Cs2SnBrClI2 in C2/m by LDA → Cs2SnCl2I2–Cs2SnBr2I2 mixing energy (I4/mmm endmembers as reference) 2.766 meV per atom